First-principles data

ωB97M-V//ωB97X-D3(BJ) predicts that gaseous Rh(chd) (name: (1,3-cyclohexadiene)rhodium) has a Rh 5s weight in the excess-electron MO of the relaxed anion of 65 %, a C 2p weight in the excess-electron MO of the relaxed anion of 10 %, a Rh 4d weight in the excess-electron MO of the relaxed anion of 8 %, a fraction of the relaxed anion's excess-electron orbital outside the occupied free-atom shells of 13 % and an excess-electron orbital RMS radius (optimised anion) of 2.7 Å.